Calculations on Ba2As2Se5 (space group Ima2) with r2SCAN+rVV10 yield a nearest neighbours (As–Se) of 2.36 Å and a nearest neighbours (Ba–Se) of 3.26 Å.
With DFT (r2SCAN), we obtain for Ba5Mg (space group Cmmm) a volume of 56.2 Å³/atom.
With DFT (r2SCAN), we obtain for PtIn5 (space group I4/mcm) an interband ε2 (0.5 eV) of 50, an interband ε2 (0.75 eV) of 67, an interband ε2 (1 eV) of 65, an interband ε2 (1.25 eV) of 58, an interband ε2 (1.5 eV) of 56 and an interband ε2 (2 eV) of 39.
With hybrid DFT (HSE06), we obtain for CaIn2Te4 (space group Cccm) a calculated least direct gap of 1.82 eV, a calculated band gap with spin-orbit coupling of 1.34 eV and a calculated least direct gap with spin-orbit coupling of 1.72 eV.